Simulation summary

Within transition-state theory on rev-vdW-DF2//r2SCAN+rVV10, the reaction HfCp(NMe2)3 → C11H22HfN3* + H* (by C-H scission; HfCp(NMe2)3 = (cyclopentadienyl)tris(dimethylamido)hafnium) at a full inhibitor layer of butyl(dimethylamino)dimethylsilane (bound by SiMe2(nBu)(NMe2) → SiC8H20N* + ½ H2; 2.0 per nm²), less one molecule per cell, on clean (110) facet of W (cell footprint 1.48 nm², gas pressure set to 10 Pa) (remark: not checked against measurements; assumes that the H is carried off; from a constrained structure, not a true saddle; the top may be a constrained point on the way into the layer; with estimated vibrations) is found to have a log10 of the site-normalized net reaction rate in s⁻¹ at 150 °C, with competing channels neglected of 1.8, a log10 of the site-normalized net reaction rate in s⁻¹ at 250 °C, with competing channels neglected of 0.2 and a log10 of the site-normalized net reaction rate in s⁻¹ at 350 °C, with competing channels neglected of -0.9.
Within transition-state theory on ωB97M-V//r2SCAN+rVV10, the reaction O-H* + Mo(NtBu)2(NMe2)2 → O-Mo(NtBu)2(NMe2)* + HNMe2 (Mo(NtBu)2(NMe2)2 = bis(tert-butylimido)bis(dimethylamido)molybdenum) on methylated amorphous SiO2 (a model of SiOCH), with 2.8 Si-CH3 and 1.4 OH per nm² (1.45 nm² cell, gas at 10 Pa) (remark: r2SCAN+rVV10 missed its lab check on sticking probabilities; one patch of a glass that a learned potential made; the slab may have a lower form) is found to have a log10 of the site-normalized net reaction rate in s⁻¹ at 150 °C, with competing channels neglected of 4.1, a log10 of the site-normalized net reaction rate in s⁻¹ at 250 °C, with competing channels neglected of 3.8, a log10 of the site-normalized net reaction rate in s⁻¹ at 350 °C, with competing channels neglected of 2.8 and a log10 of the site-normalized net reaction rate in s⁻¹ at 450 °C, with competing channels neglected of 2.0.
The reaction W(CO)6 → W(CO)5* + CO* on pristine TiN(100) (cell footprint 1.16 nm², gas pressure set to 10 Pa) was studied in transition-state theory on rev-vdW-DF2//r2SCAN+rVV10 (remark: this method missed its lab check on sticking probabilities; the product can fall back, so it assumes a further step that takes 1 s), where its log10 of the site-normalized net reaction rate in s⁻¹ at 150 °C, with competing channels neglected equals -1.6, its log10 of the site-normalized net reaction rate in s⁻¹ at 250 °C, with competing channels neglected equals -4.2, its log10 of the site-normalized net reaction rate in s⁻¹ at 350 °C, with competing channels neglected equals -5.9 and its log10 of the site-normalized net reaction rate in s⁻¹ at 450 °C, with competing channels neglected equals -7.1.
Within transition-state theory on HSE06-D3(BJ)//r2SCAN+rVV10, the reaction NH2* + toluidine → C7H8N* + NH3 (toluidine = p-toluidine) on a-Si₃N₄ surface bearing 4.3 NH₂ groups and 4.3 NH groups per nm² (cell footprint 1.16 nm², gas pressure set to 10 Pa) (remark: r2SCAN+rVV10 missed its lab check on sticking probabilities; crowded by its periodic images; its edge-sharing tetrahedra may be unusually reactive; one patch of a glass that a learned potential made; the slab has a lower form; with estimated vibrations) is found to have a log10 of the site-normalized net reaction rate in s⁻¹ at 150 °C, with competing channels neglected of -12.4, a log10 of the site-normalized net reaction rate in s⁻¹ at 250 °C, with competing channels neglected of -10.4, a log10 of the site-normalized net reaction rate in s⁻¹ at 350 °C, with competing channels neglected of -9.0 and a log10 of the site-normalized net reaction rate in s⁻¹ at 450 °C, with competing channels neglected of -8.0.
Within transition-state theory on rev-vdW-DF2//r2SCAN+rVV10, the reaction HfCl4 → HfCl3* + Cl* at a full inhibitor layer of 3-hexyne (bound by hexyne → C6H9* + ½ H2; 3.2 per nm²) on clean (0001) facet of Ru (cell footprint 1.57 nm², gas pressure set to 10 Pa) (remark: not checked against measurements; an unconfirmed saddle; the product can fall back, so it assumes a further step that takes 1 s; with estimated vibrations) is found to have a log10 of the site-normalized net reaction rate in s⁻¹ at 150 °C, with competing channels neglected of -19.6, a log10 of the site-normalized net reaction rate in s⁻¹ at 250 °C, with competing channels neglected of -18.4 and a log10 of the site-normalized net reaction rate in s⁻¹ at 350 °C, with competing channels neglected of -17.5.
Within transition-state theory on r2SCAN+rVV10, the reaction SiH3Me → SiH2Me* + H* (SiH3Me = methylsilane) on a-Al₂O₃ with a surface OH coverage of 7.2 per nm² (cell footprint 1.11 nm², gas pressure set to 10 Pa) (remark: this method missed its lab check on sticking probabilities; includes a surface proton's move; one patch of a glass that a learned potential made; the product can fall back, so it assumes a further step that takes 1 s; the slab has a lower form; with estimated vibrations) is found to have a log10 of the site-normalized net reaction rate in s⁻¹ at 150 °C, with competing channels neglected of -18.7, a log10 of the site-normalized net reaction rate in s⁻¹ at 250 °C, with competing channels neglected of -17.9, a log10 of the site-normalized net reaction rate in s⁻¹ at 350 °C, with competing channels neglected of -17.3 and a log10 of the site-normalized net reaction rate in s⁻¹ at 450 °C, with competing channels neglected of -16.9.
Within transition-state theory on HSE06-D3(BJ)//r2SCAN+rVV10, the reaction O-H* + HfCl4 → O-HfCl3* + HCl at a full inhibitor layer of trimethoxy(propyl)silane (bound by Si(nPr)(OMe)3 + H* → SiC5H13O2* + CH4O; 2.5 per nm²) on amorphous HfO2 with 6.7 OH per nm² (1.19 nm² cell, gas at 10 Pa) (remark: not checked against measurements; from a constrained structure, not a true saddle; one patch of a glass that a learned potential made; the true top may be higher; with estimated vibrations) is found to have a log10 of the site-normalized net reaction rate in s⁻¹ at 150 °C, with competing channels neglected of -7.0, a log10 of the site-normalized net reaction rate in s⁻¹ at 250 °C, with competing channels neglected of -5.8 and a log10 of the site-normalized net reaction rate in s⁻¹ at 350 °C, with competing channels neglected of -5.1.